Computed values

Calculations on CsLiZrS3 [#63] with HSEsol yield a calculated E_g (direct) of 2.38 eV, a calculated fundamental gap including spin–orbit effects of 2.07 eV, a theoretical density of 3.83 g/cm³ and an energy above the convex hull of competing phases of 4 meV per atom.